r2SCAN+D3(BJ)-ATM run on Cs₂LaLuS₄ in P3̄m1 (remark: without LO-TO splitting) finished: highest phonon wavenumber at q = 0 (without LO–TO splitting) = 284 cm^-1
GGA-PBEsol run on VSiC₂ in Pmn2₁ finished: lowest q = 0 optical phonon frequency ν_opt (minus sign if imaginary) = 166.7 cm^-1, e-ph coupling constant = 0.587, electron mean free path (EMFP) at 300 K = 1.928 nm
r2SCAN+D3(BJ)-ATM run on Y₂NBr₃ in C2/m finished: hole effective mass mh* harmonically averaged over directions = 2.908 mₑ
PET-OMat-S (machine-learned potential) run on MnAlIn in Imma (remark: not the ground state) finished: enthalpy of formation = 0.01 eV atom⁻¹
r²SCAN run on Sr₂La₂Ag₂SeS₅ in Cm finished: calculated Eg = 1.45 eV
r²SCAN run on HfSSe in P3m1, biaxial ε∥ = -2%, (0001) plane finished: calculated Eg = 0.34 eV
HISS run on Y₂In₂GaN₅ in R3̄m finished: calculated lowest direct bandgap = 3.316 eV, hole effective mass mh* harmonically averaged over directions = 0.662 mₑ, VRH shear modulus G = 72.19 GPa, modulus of elasticity (Hill average) = 193.6 GPa, elastic tensor component C11 = 351.5 GPa, elastic tensor component C12 = 161.2 GPa
r²SCAN run on LiBS₂ in I4̄2d finished: hole effective mass mh* harmonically averaged over directions = 0.495 mₑ
HSEsol run on V₂CuS₄ in Imm2 finished: density of electronic states g(E) within roughly 0.2 eV on either side of the Fermi level = 0.453 states/eV per atom
GAM run on Co2AlSi3 in Pn-3m finished: density of electronic states g(E) within roughly 0.4 eV on either side of the Fermi level = 0.507 states/eV per atom, VRH shear modulus G = 70.29 GPa, modulus of elasticity (Hill average) = 187.9 GPa, highest Gamma-point phonon wavenumber of the calculated cell = 447.1 cm^-1, CoSi₂–CoAl₂ mixing energy (Fm3̄m endmembers as reference) = 17.99 meV per atom, ν (Hill average) = 0.336
r²SCAN run on Hf₅ZrC₂ in C2/m finished: mean atomic volume = 18.4 Å3/atom
GGA-PBEsol run on TaVN₂ in P321 finished: density of electronic states g(E) within roughly 0.4 eV on either side of the Fermi level = 0.285 states/eV per atom, VRH shear modulus G = 180.2 GPa, modulus of elasticity (Hill average) = 454.2 GPa, elastic tensor component C11 = 533.9 GPa, elastic tensor component C12 = 236.0 GPa, elastic tensor component C13 = 156.7 GPa
HSE run on LaPdZnGe₂ in I4̄m2, biaxial ε∥ = +2%, (110) plane finished: lowest q = 0 optical phonon frequency ν_opt (minus sign if imaginary) = 44.75 cm^-1
HSEsol run on IrRuPt₂O₈ in Immm (remark: doubtful) finished: mean atomic volume = 10.4 Å3/atom
GGA-PBEsol run on SrCaSc₄O₈ in F4̄3m finished: polycrystalline longitudinal sound velocity = 7.224 km s⁻¹, vt (polycrystal) = 3.413 km s⁻¹, Debye temperature from elastic constants = 479.9 K
HSE run on Mg₂Cu₃As in R3̄m finished: mean atomic volume = 15.2 Å3/atom